Formula & Space group & System & Theory & Electron affinity [eV] \\
\hline
α-elemental tin & - & (001) face, 6.5 Å thick hydrogen-passivated film & PBEsol & 3.87 \\
ordered Sr$_{0.5}$Ca$_{0.5}$Te & P4/mmm, tetragonal & (110) face, thickness t = 12.9 Å & r²SCAN & 2.57 \\